TaWNb2C4 [P3m1] was studied in SOGGA, where its ΔH$_f$ equals -0.2 eV per atom.